ZrSnSe4 (Imm2) was studied in HSE06, where its computed band gap equals 0.89 eV.
CaCu9Cd2 (P4/mbm, no. 127) was studied in HISS, where its computed band gap equals 0.00 eV.
Ti3MoIr (Cmcm, no. 63) was studied in HSE06, where its computed band gap equals 0.00 eV.
Nb2ZnAl3 (P63/mmc, no. 194) was studied in PBEsol, where its computed band gap equals 0.00 eV.
RbAg3Se2 (C2/m, no. 12) was studied in SCAN+rVV10, where its computed band gap equals 0.27 eV.
Within PBEsol, the (10-10) surface of CoPt5 (P-62m) (12.3 Å film) is found to have a computed band gap of 0.00 eV.
Mo3Co5 (Cmmm, no. 65) was studied in SCAN+rVV10, where its computed band gap equals 0.00 eV.
Within r2SCAN, the (100) surface of SnSi3 (Pmmn) (6.0 Å film, hydrogen-capped) is found to have a computed band gap of 1.74 eV.